First-principles data

[HSE06] alpha-quartz SiO2, defect pair of an oxygen interstitial and substitutional zirconium on the silicon site (O(i)–Zr(Si)), in its lowest form at each charge (remark: the supercell may bias an open shell's anisotropy; not checked against measurements): lowest principal value of the elastic dipole (positive if it expands the crystal) (charge -1, Fermi level at the valence band top) = 1.6 eV, middle principal value of the elastic dipole (positive if it expands the crystal) (charge -1, Fermi level at the valence band top) = 7.6 eV, highest principal value of the elastic dipole (positive if it expands the crystal) (charge -1, Fermi level at the valence band top) = 10.8 eV
[HSE06] periclase (MgO), defect pair of substitutional scandium on the magnesium site and substitutional scandium on the magnesium site (Sc(Mg)–Sc(Mg)), in its lowest form at each charge (remark: the supercell may bias an open shell's anisotropy; not checked against measurements): lowest principal value of the elastic dipole (positive if it expands the crystal) (charge +1, Fermi level at the valence band top) = 7.9 eV, middle principal value of the elastic dipole (positive if it expands the crystal) (charge +1, Fermi level at the valence band top) = 9.2 eV, highest principal value of the elastic dipole (positive if it expands the crystal) (charge +1, Fermi level at the valence band top) = 12.7 eV
[HSEsol] wurtzite GaN, defect pair of substitutional tin on the gallium site and substitutional calcium on the gallium site (Sn(Ga)–Ca(Ga)), in its lowest form at each charge (remark: not checked against measurements): lowest principal value of the elastic dipole (positive if it expands the crystal) (charge 0) = 17.7 eV, middle principal value of the elastic dipole (positive if it expands the crystal) (charge 0) = 23.8 eV, highest principal value of the elastic dipole (positive if it expands the crystal) (charge 0) = 24.0 eV
[HSE06] cubic BAs, defect pair of substitutional beryllium on the boron site and an arsenic-on-boron antisite defect (Be(B)–As(B)), in its lowest form at each charge (remark: not checked against measurements): lowest principal value of the elastic dipole (positive if it expands the crystal) (charge +1, Fermi level at the valence band top) = 18.7 eV, middle principal value of the elastic dipole (positive if it expands the crystal) (charge +1, Fermi level at the valence band top) = 20.3 eV, highest principal value of the elastic dipole (positive if it expands the crystal) (charge +1, Fermi level at the valence band top) = 20.5 eV
[DD-r2SCAN] Si2N2O (Cmc21), defect pair of a nitrogen-on-oxygen antisite defect and substitutional aluminum on the silicon site (N(O)–Al(Si)), in its lowest form at each charge (remark: the pair may not be bound; the supercell may bias an open shell's anisotropy; not checked against measurements): lowest principal value of the elastic dipole (positive if it expands the crystal) (charge -1, Fermi level at the valence band top) = 7.9 eV, middle principal value of the elastic dipole (positive if it expands the crystal) (charge -1, Fermi level at the valence band top) = 10.1 eV, highest principal value of the elastic dipole (positive if it expands the crystal) (charge -1, Fermi level at the valence band top) = 14.2 eV
[r2SCAN] zinc-blende GaAs, defect pair of the arsenic vacancy and a gallium-on-arsenic antisite defect (V(As)–Ga(As)), in its lowest form at each charge: lowest principal value of the elastic dipole (positive if it expands the crystal) (charge +1, Fermi level at the valence band top) = 6.2 eV, middle principal value of the elastic dipole (positive if it expands the crystal) (charge +1, Fermi level at the valence band top) = 11.4 eV, highest principal value of the elastic dipole (positive if it expands the crystal) (charge +1, Fermi level at the valence band top) = 12.2 eV
[PBEsol] θ-Al2O3, defect pair of the oxygen vacancy and substitutional sulfur on the oxygen site (V(O)–S(O)), in the lowest form on its migration path (remark: not checked against measurements): lowest principal value of the elastic dipole (positive if it expands the crystal) (charge 0) = 5.6 eV, middle principal value of the elastic dipole (positive if it expands the crystal) (charge 0) = 6.0 eV, highest principal value of the elastic dipole (positive if it expands the crystal) (charge 0) = 18.4 eV
[DD-r2SCAN] rutile SnO2, substitutional cobalt on the tin site (Co(Sn)), in its lowest form at each charge (remark: the supercell may bias an open shell's anisotropy; not checked against measurements): lowest principal value of the elastic dipole (positive if it expands the crystal) (charge -1, Fermi level at the valence band top) = -6.3 eV, middle principal value of the elastic dipole (positive if it expands the crystal) (charge -1, Fermi level at the valence band top) = -5.3 eV, highest principal value of the elastic dipole (positive if it expands the crystal) (charge -1, Fermi level at the valence band top) = -4.7 eV
[HSE06] bixbyite In2O3 (Ia-3), defect pair of an oxygen interstitial and substitutional molybdenum on the indium site (O(i)–Mo(In)), in its lowest form at each charge (remark: the supercell may bias an open shell's anisotropy; not checked against measurements): lowest principal value of the elastic dipole (positive if it expands the crystal) (charge 0) = -2.1 eV, middle principal value of the elastic dipole (positive if it expands the crystal) (charge 0) = 2.5 eV, highest principal value of the elastic dipole (positive if it expands the crystal) (charge 0) = 4.9 eV
[DD-r2SCAN] rhombohedral LaAlO3 (R-3c), N on O's site next to a vacancy of O, in its lowest form at each charge (remark: rough, as the host's stress is far from linear; the supercell may bias an open shell's anisotropy; not checked against measurements): lowest principal value of the elastic dipole (positive if it expands the crystal) (charge 0) = -2.4 eV, middle principal value of the elastic dipole (positive if it expands the crystal) (charge 0) = 2.9 eV, highest principal value of the elastic dipole (positive if it expands the crystal) (charge 0) = 5.1 eV
[HSE06] wurtzite AlN (P63mc), defect pair of substitutional zirconium on the aluminum site and substitutional silicon on the aluminum site (Zr(Al)–Si(Al)), in its lowest form at each charge (remark: not checked against measurements): lowest principal value of the elastic dipole (positive if it expands the crystal) (charge +1, Fermi level at the valence band top) = 4.7 eV, middle principal value of the elastic dipole (positive if it expands the crystal) (charge +1, Fermi level at the valence band top) = 8.6 eV, highest principal value of the elastic dipole (positive if it expands the crystal) (charge +1, Fermi level at the valence band top) = 10.0 eV
[HSE06] 4H-SiC (P63mc), defect pair of substitutional scandium on the silicon site and a carbon-on-silicon antisite defect (Sc(Si)–C(Si)), in its lowest form at each charge (remark: not checked against measurements): lowest principal value of the elastic dipole (positive if it expands the crystal) (charge 0) = -2.6 eV, middle principal value of the elastic dipole (positive if it expands the crystal) (charge 0) = 2.2 eV, highest principal value of the elastic dipole (positive if it expands the crystal) (charge 0) = 19.2 eV
[r2SCAN] CuAu-I ordered InGaAs2 (P-4m2), defect pair of the indium vacancy and substitutional tellurium on the arsenic site (V(In)–Te(As)), an ordered alloy, in its lowest form at each charge (remark: not checked against measurements): lowest principal value of the elastic dipole (positive if it expands the crystal) (charge -2, Fermi level at the valence band top) = -8.9 eV, middle principal value of the elastic dipole (positive if it expands the crystal) (charge -2, Fermi level at the valence band top) = -7.7 eV, highest principal value of the elastic dipole (positive if it expands the crystal) (charge -2, Fermi level at the valence band top) = -1.5 eV
[r2SCAN] fluorite CaF2, gallium interstitial defect (Ga(i)), in the lowest form on its migration path (remark: depends on the cell's size; not checked against measurements): lowest principal value of the elastic dipole (positive if it expands the crystal) (charge +3, Fermi level at the valence band top) = 12.1 eV, middle principal value of the elastic dipole (positive if it expands the crystal) (charge +3, Fermi level at the valence band top) = 18.9 eV, highest principal value of the elastic dipole (positive if it expands the crystal) (charge +3, Fermi level at the valence band top) = 21.1 eV
[HSE06] monoclinic HfO2, defect pair of a lithium interstitial defect and substitutional tin on the hafnium site (Li(i)–Sn(Hf)), in its lowest form at each charge (remark: not checked against measurements): lowest principal value of the elastic dipole (positive if it expands the crystal) (charge +1, Fermi level at the valence band top) = -2.6 eV, middle principal value of the elastic dipole (positive if it expands the crystal) (charge +1, Fermi level at the valence band top) = 6.9 eV, highest principal value of the elastic dipole (positive if it expands the crystal) (charge +1, Fermi level at the valence band top) = 8.1 eV
[r2SCAN] monoclinic Ga2O3, defect pair of substitutional germanium on the gallium site and substitutional carbon on the oxygen site (Ge(Ga)–C(O)), in its lowest form at each charge (remark: the supercell may bias an open shell's anisotropy; not checked against measurements): lowest principal value of the elastic dipole (positive if it expands the crystal) (charge 0) = 0.1 eV, middle principal value of the elastic dipole (positive if it expands the crystal) (charge 0) = 4.2 eV, highest principal value of the elastic dipole (positive if it expands the crystal) (charge 0) = 7.5 eV
[r2SCAN] monoclinic ZrO2, defect pair of substitutional silicon on the zirconium site and substitutional niobium on the zirconium site (Si(Zr)–Nb(Zr)), in its lowest form at each charge (remark: not checked against measurements): lowest principal value of the elastic dipole (positive if it expands the crystal) (charge +1, Fermi level at the valence band top) = -20.8 eV, middle principal value of the elastic dipole (positive if it expands the crystal) (charge +1, Fermi level at the valence band top) = -3.5 eV, highest principal value of the elastic dipole (positive if it expands the crystal) (charge +1, Fermi level at the valence band top) = -0.5 eV
[DD-r2SCAN] ZB InP, defect pair of the phosphorus vacancy and substitutional cadmium on the indium site (V(P)–Cd(In)), in its lowest form at each charge: lowest principal value of the elastic dipole (positive if it expands the crystal) (charge 0) = -9.4 eV, middle principal value of the elastic dipole (positive if it expands the crystal) (charge 0) = -3.1 eV, highest principal value of the elastic dipole (positive if it expands the crystal) (charge 0) = -2.0 eV
[r2SCAN] diamond cubic Si (Fd-3m), defect pair of a nitrogen substitutional and a gold substitutional (N(Si)–Au(Si)), in its lowest form at each charge: lowest principal value of the elastic dipole (positive if it expands the crystal) (charge -1, Fermi level at the valence band top) = -18.0 eV, middle principal value of the elastic dipole (positive if it expands the crystal) (charge -1, Fermi level at the valence band top) = -9.5 eV, highest principal value of the elastic dipole (positive if it expands the crystal) (charge -1, Fermi level at the valence band top) = -4.8 eV
[r2SCAN] C (Fd-3m), Mg on C's site next to Mg on C's site, in its lowest form at each charge: lowest principal value of the elastic dipole (positive if it expands the crystal) (charge -2, Fermi level at the valence band top) = 23.0 eV, middle principal value of the elastic dipole (positive if it expands the crystal) (charge -2, Fermi level at the valence band top) = 65.0 eV, highest principal value of the elastic dipole (positive if it expands the crystal) (charge -2, Fermi level at the valence band top) = 65.0 eV
[r2SCAN] quartz-type GeO2, sulfur interstitial defect (S(i)), in the lowest form on its migration path (remark: a rival form or path lies close; not checked against measurements): lowest principal value of the elastic dipole (positive if it expands the crystal) (charge 0) = 2.5 eV, middle principal value of the elastic dipole (positive if it expands the crystal) (charge 0) = 6.2 eV, highest principal value of the elastic dipole (positive if it expands the crystal) (charge 0) = 11.1 eV
[r2SCAN] hexagonal La2O3 (P-3m1), defect pair of substitutional yttrium on the lanthanum site and substitutional yttrium on the lanthanum site (Y(La)–Y(La)), in its lowest form at each charge (remark: the supercell may bias an open shell's anisotropy; not checked against measurements): lowest principal value of the elastic dipole (positive if it expands the crystal) (charge -1, Fermi level at the valence band top) = -9.7 eV, middle principal value of the elastic dipole (positive if it expands the crystal) (charge -1, Fermi level at the valence band top) = -8.2 eV, highest principal value of the elastic dipole (positive if it expands the crystal) (charge -1, Fermi level at the valence band top) = -7.8 eV
[DD-r2SCAN] cubic Y2O3 (Ia-3), defect pair of substitutional nitrogen on the oxygen site and substitutional calcium on the yttrium site (N(O)–Ca(Y)), in its lowest form at each charge (remark: the supercell may bias an open shell's anisotropy; not checked against measurements): lowest principal value of the elastic dipole (positive if it expands the crystal) (charge -1, Fermi level at the valence band top) = 4.3 eV, middle principal value of the elastic dipole (positive if it expands the crystal) (charge -1, Fermi level at the valence band top) = 5.8 eV, highest principal value of the elastic dipole (positive if it expands the crystal) (charge -1, Fermi level at the valence band top) = 8.4 eV
[r2SCAN] HfZrO4 (Pc), Ta on Hf's site next to a vacancy of Zr, an ordered alloy, in its lowest form at each charge (remark: not checked against measurements): lowest principal value of the elastic dipole (positive if it expands the crystal) (charge -1, Fermi level at the valence band top) = -7.1 eV, middle principal value of the elastic dipole (positive if it expands the crystal) (charge -1, Fermi level at the valence band top) = -0.3 eV, highest principal value of the elastic dipole (positive if it expands the crystal) (charge -1, Fermi level at the valence band top) = 11.6 eV
[r2SCAN] BN (F-43m), defect pair of substitutional silicon on the boron site and substitutional silicon on the boron site (Si(B)–Si(B)), in its lowest form at each charge (remark: not checked against measurements): lowest principal value of the elastic dipole (positive if it expands the crystal) (charge +1, Fermi level at the valence band top) = 27.6 eV, middle principal value of the elastic dipole (positive if it expands the crystal) (charge +1, Fermi level at the valence band top) = 36.7 eV, highest principal value of the elastic dipole (positive if it expands the crystal) (charge +1, Fermi level at the valence band top) = 38.2 eV
[r2SCAN] hafnon (HfSiO4), substitutional vanadium on the hafnium site, in its lowest form at each charge (remark: the supercell may bias an open shell's anisotropy; not checked against measurements): lowest principal value of the elastic dipole (positive if it expands the crystal) (charge 0) = -11.8 eV, middle principal value of the elastic dipole (positive if it expands the crystal) (charge 0) = -9.8 eV, highest principal value of the elastic dipole (positive if it expands the crystal) (charge 0) = -9.8 eV
[DD-r2SCAN] wurtzite ZnO (P63mc), vanadium (V, which isn't a vacancy) on Zn's site, in its lowest form at each charge (remark: not checked against measurements): lowest principal value of the elastic dipole (positive if it expands the crystal) (charge +2, Fermi level at the valence band top) = 4.2 eV, middle principal value of the elastic dipole (positive if it expands the crystal) (charge +2, Fermi level at the valence band top) = 6.8 eV, highest principal value of the elastic dipole (positive if it expands the crystal) (charge +2, Fermi level at the valence band top) = 7.6 eV
[DD-r2SCAN] zircon-type ZrSiO4, defect pair of substitutional phosphorus on the silicon site and substitutional aluminum on the silicon site (P(Si)–Al(Si)), in its lowest form at each charge (remark: the pair may not be bound; not checked against measurements): lowest principal value of the elastic dipole (positive if it expands the crystal) (charge -2, Fermi level at the valence band top) = 11.4 eV, middle principal value of the elastic dipole (positive if it expands the crystal) (charge -2, Fermi level at the valence band top) = 13.4 eV, highest principal value of the elastic dipole (positive if it expands the crystal) (charge -2, Fermi level at the valence band top) = 29.0 eV